Calculated properties

formula	space group	theory	result	measured
monoclinic SrAl2SnS6	C2/c, No. 15	r²SCAN+rVV10 shifted to the HSE06 gap	refractive index at 589 nm (along b) 2.55; refractive index at 589 nm (at 36° from a) 2.62; refractive index at 589 nm (at 19° from c) 2.80	-
RaEuF5	C2/c	r²SCAN shifted to the HSE06 gap	refractive index at 589 nm (at 41° from a) 1.51; refractive index at 589 nm (at 44° from c) 1.52; refractive index at 589 nm (along b) 1.53	-
TmPaS4	P2/m	r²SCAN+rVV10 shifted to the HSE06 gap	refractive index at 589 nm (nearly perpendicular to the ab plane) 2.41; refractive index at 589 nm (along b) 2.72; refractive index at 589 nm (at 8° from a) 2.76	-
monoclinic Sc2SnSe4	C2/m, No. 12	r²SCAN+rVV10 shifted to the HSE06 gap	refractive index at 589 nm (nearly perpendicular to the ab plane) 3.52; refractive index at 589 nm (at 7° from a) 3.81; refractive index at 589 nm (along b) 3.83	-
C12H13N3O	P-1	r²SCAN+rVV10 shifted to the HSE06 gap	refractive index at 589 nm (at 43° from c) 1.52; refractive index at 589 nm (at 45° from a) 1.87; refractive index at 589 nm (at 49° from c) 1.99	-
monoclinic KAsSe2	Cc, No. 9	r²SCAN+rVV10 shifted to the HSE06 gap	refractive index at 589 nm (along b) 2.55; refractive index at 589 nm (at 18° from a) 2.55; refractive index at 589 nm (at 35° from c) 2.83	-
TlCaSeI	R3m	r²SCAN+rVV10 shifted to the HSE06 gap	refractive index at 589 nm (across c) 2.48; refractive index at 589 nm (along c) 2.57	-
monoclinic Li3Nd2(BO3)3	P21/c, No. 14	r²SCAN shifted to the HSE06 gap	refractive index at 589 nm (along a) 1.74; refractive index at 589 nm (along b) 1.81; refractive index at 589 nm (perpendicular to the ab plane) 1.81	-
orthorhombic CaBiAlO4	Cmcm, No. 63	r²SCAN shifted to the HSE06 gap	refractive index at 589 nm (along a) 2.12; refractive index at 589 nm (along b) 2.19; refractive index at 589 nm (along c) 2.18	-
orthorhombic Cs2ZnTiSe4	Fddd, No. 70	r²SCAN+rVV10 shifted to the HSE06 gap	refractive index at 589 nm (along a) 2.40; refractive index at 589 nm (along b) 2.25; refractive index at 589 nm (along c) 2.22	-
monoclinic Ba4Cu2O7	P21/c, No. 14	r²SCAN shifted to the HSE06 gap	refractive index at 589 nm (nearly perpendicular to the bc plane) 2.87; refractive index at 589 nm (at 3° from c) 2.89; refractive index at 589 nm (along b) 2.99	-
Rb4VTe4	P42/nmc	r²SCAN+rVV10 shifted to the HSE06 gap	refractive index at 589 nm (across c) 2.54; refractive index at 589 nm (along c) 2.99	-
tetragonal AgPS3	P42/mnm, No. 136	r²SCAN+rVV10 shifted to the HSE06 gap	refractive index at 589 nm (across c) 2.40; refractive index at 589 nm (along c) 2.66	-
triclinic Ba2EuBiO6	P-1, No. 2	r²SCAN shifted to the HSE06 gap	refractive index at 589 nm (at 19° from a) 1.98; refractive index at 589 nm (at 50° from b) 2.00; refractive index at 589 nm (at 25° from c) 2.00	-
ZnNiHfO4	Imma	r²SCAN+U shifted to the HSE06 gap	refractive index at 589 nm (along a) 2.00; refractive index at 589 nm (along b) 2.06; refractive index at 589 nm (along c) 2.05	-
GeTaF7	P21	r²SCAN+rVV10 shifted to the HSE06 gap	refractive index at 589 nm (along c) 1.69; refractive index at 589 nm (along b) 1.70; refractive index at 589 nm (perpendicular to the bc plane) 1.71	-
orthorhombic Cd(NH2)I	Pmma, No. 51	r²SCAN+rVV10 shifted to the HSE06 gap	refractive index at 589 nm (along a) 2.10; refractive index at 589 nm (along b) 2.06; refractive index at 589 nm (along c) 2.00	-
VN3S2Cl2	P-1	r²SCAN+rVV10 shifted to the HSE06 gap	refractive index at 589 nm (at 45° from a) 1.93; refractive index at 589 nm (at 46° from a) 2.61; refractive index at 589 nm (at 38° from b) 2.91	-
orthorhombic CsK2CdCl5	Immm, No. 71	r²SCAN+rVV10 shifted to the HSE06 gap	refractive index at 589 nm (along a) 1.67; refractive index at 589 nm (along b) 1.66; refractive index at 589 nm (along c) 1.67	-
monoclinic TlCrP2Se7	C2, No. 5	r²SCAN+rVV10 shifted to the HSE06 gap	refractive index at 589 nm (along c) 3.02; refractive index at 589 nm (along b) 3.20; refractive index at 589 nm (perpendicular to the bc plane) 3.37	-
orthorhombic Rb2GaAlS4	Fddd, No. 70	r²SCAN+rVV10 shifted to the HSE06 gap	refractive index at 589 nm (along a) 2.05; refractive index at 589 nm (along b) 1.97; refractive index at 589 nm (along c) 1.95	-
hexagonal WMo3Te2Se6	P-6m2, No. 187	r²SCAN shifted to the HSE06 gap with spin–orbit coupling	refractive index at 589 nm (across c) 4.70; refractive index at 589 nm (along c) 3.59	-
orthorhombic Cs2KTiF6	Immm, No. 71	r²SCAN+U shifted to the HSE06 gap	refractive index at 589 nm (along a) 1.52; refractive index at 589 nm (along b) 1.52; refractive index at 589 nm (along c) 1.51	-
BS2F3	C2/c	r²SCAN+rVV10 shifted to the HSE06 gap	refractive index at 589 nm (nearly perpendicular to the bc plane) 1.60; refractive index at 589 nm (along b) 1.70; refractive index at 589 nm (at 5° from c) 2.31	-
orthorhombic C2H9GeNO	Pnma, No. 62	r²SCAN+rVV10 shifted to the HSE06 gap	refractive index at 589 nm (along a) 1.62; refractive index at 589 nm (along b) 1.60; refractive index at 589 nm (along c) 1.66	-
monoclinic CaAl2F8	C2/c, No. 15	r²SCAN shifted to the HSE06 gap	refractive index at 589 nm (at 38° from c) 1.37; refractive index at 589 nm (along b) 1.38; refractive index at 589 nm (at 37° from a) 1.40	-
tetragonal DyOI	P4/nmm, No. 129	r²SCAN+rVV10 shifted to the HSE06 gap	refractive index at 589 nm (across c) 2.24; refractive index at 589 nm (along c) 2.10	-
Cu2ZnSnS4	P-42m	r²SCAN shifted to the HSE06 gap	refractive index at 589 nm (across c) 2.88; refractive index at 589 nm (along c) 3.19	Cu2ZnSnS4 (I-4): refractive index 2.812 (at 619.9 nm, 300 K, spectroscopic ellipsometry)
Na2NpHfN4	P2/m	r²SCAN shifted to the HSE06 gap	refractive index at 589 nm (nearly perpendicular to the ab plane) 2.29; refractive index at 589 nm (along b) 2.99; refractive index at 589 nm (at 3° from a) 3.20	-
rhombohedral NiCo4VS8	R3m, No. 160	r²SCAN shifted to the HSE06 gap	refractive index at 589 nm (across c) 4.19; refractive index at 589 nm (along c) 3.27	-
PrCdAsO	P4/nmm	r²SCAN shifted to the HSE06 gap	refractive index at 589 nm (across c) 3.69; refractive index at 589 nm (along c) 3.42	-
orthorhombic Rb2NbO2F3	Pnma, No. 62	r²SCAN shifted to the HSE06 gap	refractive index at 589 nm (along a) 1.64; refractive index at 589 nm (along b) 1.70; refractive index at 589 nm (along c) 1.74	-